{"compound": "CoAlF₆", "space_group": "R3̄, #148", "system": "Al-site Si, 1 out of 4", "method": "r2SCAN+rVV10", "remark": "doubtful: the run may have ended in a false, metastable or unconverged electronic or spin state", "mean density of states in a window of roughly ±0.4 eV centred on EF [states/eV per atom]": 0.224, "spin polarisation near the Fermi level [%]": -100, "total spin moment per cell [μB]": 15, "largest atomic spin magnetic moment [μB]": 3.146}
{"compound": "fluorite-type PtSn₂", "space_group": "Fm3̄m, #225", "system": "Pt-site Cu, 1 out of 8", "method": "HSE03", "mean density of states in a window of roughly ±0.4 eV centred on EF [states/eV per atom]": 0.297}
{"compound": "TaMoSSe3", "space_group": "P3m1", "system": "P substituting for S (next to 3 Mo), 1 in 6", "method": "r²SCAN", "mean density of states in a window of roughly ±0.4 eV centred on EF [states/eV per atom]": 0.420}
{"compound": "InGaNAs", "space_group": "Cm", "method": "LDA", "mean density of states in a window of roughly ±0.4 eV centred on EF [states/eV per atom]": 0.139}
{"compound": "Y₅Rh₂Pd", "space_group": "Fmmm, #69", "system": "neutral Y-on-Rh antisite defect, 32-site supercell", "method": "r²SCAN", "mean density of states in a window of roughly ±0.4 eV centred on EF [states/eV per atom]": 0.937}
{"compound": "NbPd14Ag", "space_group": "P4/mmm", "system": "neutral Nb-on-Pd antisite (site 5 of 5), 32-atom cell", "method": "vdW-DF", "mean density of states in a window of roughly ±0.4 eV centred on EF [states/eV per atom]": 0.798}
{"compound": "La2YAg", "space_group": "C2/m", "method": "r²SCAN", "mean density of states in a window of roughly ±0.4 eV centred on EF [states/eV per atom]": 1.123}
{"compound": "LiPd2", "space_group": "Fd-3m", "method": "LAK", "mean density of states in a window of roughly ±0.4 eV centred on EF [states/eV per atom]": 0.439}
{"compound": "Y₂PtSi₃", "space_group": "P6/mmm, #191", "system": "Y-site Hf (next to 12 Si), 1 out of 8", "method": "optB88-vdW", "mean density of states in a window of roughly ±0.4 eV centred on EF [states/eV per atom]": 0.318}
{"compound": "CrPt3", "space_group": "I4/mmm", "system": "neutral Pt-on-Cr antisite, 32-atom cell", "method": "PBEsol", "mean density of states in a window of roughly ±0.4 eV centred on EF [states/eV per atom]": 1.081, "spin polarisation near the Fermi level [%]": 5.51, "total spin moment per cell [μB]": 1.958, "largest atomic spin magnetic moment [μB]": 2.583}
{"compound": "Mg2Au2Ag", "space_group": "P4/mbm", "system": "In substituting for Ag, 1 in 8", "method": "HSE06", "mean density of states in a window of roughly ±0.4 eV centred on EF [states/eV per atom]": 0.263}
{"compound": "CdI2-type ZrTe₂", "system": "Zr-site Ru, 1 out of 9", "method": "HSE06", "mean density of states in a window of roughly ±0.4 eV centred on EF [states/eV per atom]": 0.233}
{"compound": "Y₂AuZn", "space_group": "P4/mmm, #123", "method": "optB88-vdW", "mean density of states in a window of roughly ±0.4 eV centred on EF [states/eV per atom]": 0.761}
{"compound": "TiMoSiGe", "space_group": "Pmm2", "system": "Bi substituting for Ge, 1 in 8", "method": "LDA", "mean density of states in a window of roughly ±0.4 eV centred on EF [states/eV per atom]": 0.697}
{"compound": "Mo3RuIrPt", "space_group": "Amm2", "system": "neutral Ru vacancy (site 2 of 2), 36-atom cell", "method": "N12", "mean density of states in a window of roughly ±0.4 eV centred on EF [states/eV per atom]": 0.916}
{"compound": "CrRhNi₂", "space_group": "P4/mmm, #123", "method": "r²SCAN", "remark": "doubtful", "mean density of states in a window of roughly ±0.4 eV centred on EF [states/eV per atom]": 1.062, "spin polarisation near the Fermi level [%]": 69.92, "largest atomic spin magnetic moment [μB]": 2.752}